Computed values

With harmonic transition-state theory on rev-vdW-DF2, we obtain for dissociation of adsorbed HI into H* and I* on Ru(0001) at an I precoverage of 5.9 nm⁻² (1.02 nm² of surface per periodic cell) (remark: this method missed its lab check on clean surfaces' barriers; the saddle is mainly another motion than the bond's breaking) a log10 k_f(200 °C) in s⁻¹ of 11.4, a log10 k_f(300 °C) in s⁻¹ of 11.8, a log10 k_f(400 °C) in s⁻¹ of 12.0 and a log10(k_rev/s⁻¹) at 300 °C, per site at unit coverages of 2.3. Calculations on the reaction RhCl(CO)2* → RhCl(CO)* + CO* on Rh(111) precovered with 11.9 H per nm² (1.01 nm² cell) with harmonic transition-state theory on r2SCAN+rVV10//rev-vdW-DF2 (remark: the same calculation in rev-vdW-DF2 missed its lab check on clean surfaces' barriers; the slab's lower magnetic state isn't used; may be too fast, as any rise to the separated fragments isn't counted) yield a log10 k_f(200 °C) in s⁻¹ of 11.4, a log10 k_f(300 °C) in s⁻¹ of 11.6, a log10 k_f(400 °C) in s⁻¹ of 11.8 and a log10 of the reactive sticking probability at 300 °C, assuming no blocking by the layer of 0.0. With harmonic transition-state theory on r2SCAN+rVV10//rev-vdW-DF2, we obtain for CH3CC(O)CCHCHC* dissociation to CH2CC(O)CCHCHC* + H* at the (111) surface of iridium (remark: the same calculation in rev-vdW-DF2 missed its lab check on barriers) a log10 k_f(200 °C) in s⁻¹ of 10.0, a log10 k_f(300 °C) in s⁻¹ of 10.6, a log10 k_f(400 °C) in s⁻¹ of 11.0 and a log10(k_rev/s⁻¹) at 300 °C, per site at unit coverages of 7.6. Calculations on Mo(cyclo-CCHCHCHCHCH)(C6H6)* → Mo(C6H6)* + cyclo-CCHCHCHCHCH* on Mo(321) with harmonic transition-state theory on RPBE//rev-vdW-DF2 (remark: the barrier may be too low, as DFT didn't follow the whole path; the barrier may be far too high, as the path may not begin at the reactant's lowest pose) yield a log10 k_f(200 °C) in s⁻¹ of 6.8, a log10 k_f(300 °C) in s⁻¹ of 7.9, a log10 k_f(400 °C) in s⁻¹ of 8.7 and a log10(k_rev/s⁻¹) at 300 °C, per site at unit coverages of 8.3. Calculations on N(CH3)3* dissociation to CH3N(CH2)CH3* + H* at the (111) surface of copper with harmonic transition-state theory on r2SCAN+rVV10//rev-vdW-DF2 (remark: the same calculation in rev-vdW-DF2 missed its lab check on barriers) yield a log10 k_f(200 °C) in s⁻¹ of 2.1, a log10 k_f(300 °C) in s⁻¹ of 4.1, a log10 k_f(400 °C) in s⁻¹ of 5.5, a log10(k_rev/s⁻¹) at 300 °C, per site at unit coverages of 8.8 and a log10 of the fraction of gas-phase collisions with the surface that lead to reaction at 300 °C of -3.8. Calculations on H atom transfer from adsorbed SiH2Cl2 to the Si-terminated C54-TiSi2(111) surface, leaving SiHCl2* with harmonic transition-state theory on RPBE//rev-vdW-DF2 (remark: no saddle, as the path falls straight to the products; the reactant is unbound in this method, so this means little) yield a log10 k_f(200 °C) in s⁻¹ of 13.0, a log10 k_f(300 °C) in s⁻¹ of 13.1 and a log10 k_f(400 °C) in s⁻¹ of 13.1. Calculations on the reaction TiCp(NH)* + H* → Ti(NH)* + CpH* on N/Ti-terminated TiN(100) with harmonic transition-state theory on optB88-vdW//rev-vdW-DF2 (remark: the same calculation in rev-vdW-DF2 missed its lab check on barriers; only an estimate, as no saddle converged) yield a common logarithm of the rate constant of the forward reaction in s⁻¹ per site, at 200 °C and unit coverages of -11.3, a common logarithm of the rate constant of the forward reaction in s⁻¹ per site, at 300 °C and unit coverages of -6.9, a common logarithm of the rate constant of the forward reaction in s⁻¹ per site, at 400 °C and unit coverages of -3.7 and a log10(k_rev/s⁻¹) at 300 °C, per site at unit coverages of 11.9. With harmonic transition-state theory on r2SCAN+rVV10//rev-vdW-DF2, we obtain for the reaction AlH(Cp)* → Al(Cp)* + H* on Al-terminated Al3Ta(110) (remark: the same calculation in rev-vdW-DF2 missed its lab check on barriers; the saddle is mainly another motion than the bond's breaking) a log10 k_f(200 °C) in s⁻¹ of 5.9, a log10 k_f(300 °C) in s⁻¹ of 7.2 and a log10 k_f(400 °C) in s⁻¹ of 8.2.